DFT results

Compound; Space group; Functional; Spread of the superconducting gap over the Fermi surface in r2SCAN [%]; Coherence length without defects in r2SCAN [nm]; London penetration depth without defects in r2SCAN [nm]; Product of λ and the phonons' mean square energy in r2SCAN [meV²]; Logarithmic mean energy of the phonons that couple in r2SCAN [meV]
Ti₂MoC₂; C2/m; DFT-r2SCAN; 57; 144; 70; 794; 26.2
Mo₃C₂; R3̄c; DFT-r2SCAN; 21; 5; 70; 1329; 16.6